Calculated properties

Within r2SCAN + spin-orbit coupling, CsPt2Se3 (R-3m) is found to have an electronic band gap at the r2SCAN+SOC level of 1.03 eV.

Within DFT (r2SCAN), RhPd3B2 (Pm) is found to have a mean atoms-in-molecules (AIM) charge on Rh of -0.19 e, a mean atoms-in-molecules (AIM) charge on Pd of -0.08 e and a mean atoms-in-molecules (AIM) charge on B of 0.22 e.

Within DFT (r2SCAN), RhS2 (Pnma) is found to have a b-axis hole effective mass of 1.1 m0, a hole eff. mass (a direction) of 1.2 m0 and a m*_h,∥c of 4.2 m0.

Within DFT (r2SCAN), SrGaAl3 (I4mm) is found to have a density of states at the Fermi level of 0.27 per eV per atom.